DFT results

Calculations on Cs3Rb2AtO6 in C2/m with r2SCAN shifted to the HSE06 gap yield a n∞ of 1.81, an optical dielectric constant of 3.29, a n(589 nm) of 1.87, a Δn(λ → ∞) of 0.031, a birefringence at 589 nm of 0.043 and a direct absorption edge (α = 1 μm⁻¹) of 3.00 eV. With r2SCAN+rVV10 shifted to the HSE06 gap, we obtain for C12H9ClN2O4 in P-1 a n∞ of 1.89, an optical dielectric constant of 3.57, a n(589 nm) of 1.98, a Δn(λ → ∞) of 0.593, a birefringence at 589 nm of 0.729 and a constringence of 12. With r2SCAN+rVV10 shifted to the HSE06 gap, we obtain for C28H14F10N4 in P-1 a n∞ of 1.88, an optical dielectric constant of 3.52, a n(589 nm) of 2.01, a Δn(λ → ∞) of 0.801, a birefringence at 589 nm of 1.052 and a direct absorption edge (α = 1 μm⁻¹) of 3.18 eV. With r2SCAN+rVV10 shifted to the HSE06 gap, we obtain for Cs3HoSc2Te6 in C2/m a n∞ of 2.57, an optical dielectric constant of 6.62, a n(589 nm) of 3.00, a Δn(λ → ∞) of 0.153, a birefringence at 589 nm of 0.376 and a direct absorption edge (α = 1 μm⁻¹) of 2.36 eV.